formula & symmetry & method & calculated smallest direct gap [eV] \\
\hline
BiSbTe3 & R3m, no. 160 & HSE06 hybrid DFT & 0.559 \\